Calculated properties

When the (11-20) CdAlSbSe surface (R3m, no. 160) (19.5 Å film) is calculated with HSE06 hybrid DFT, the average nearest-neighbour interatomic distance is 2.539 Å, the geometric slab thickness excluding atomic radii is 18.04 Å and the shortest nearest-neighbor distance is 2.357 Å.
When TaWSe₄ (Pmma, no. 51) is calculated with r2SCAN+rVV10, the heat of formation is -0.76 eV atom⁻¹.
We ran r2SCAN meta-GGA on the (001) surface of Cu6Zn5Ge (P2/m) (6.4 Å film) and found that its surface formation energy is 1.17 J m⁻².
When the (100) Ag₈Ge surface (I4/mmm, no. 139) (4.3 Å film) is calculated with HSE06 hybrid DFT (remark: doubtful), the DOS near E_F (about ±0.2 eV) is 0.304 states/eV per atom.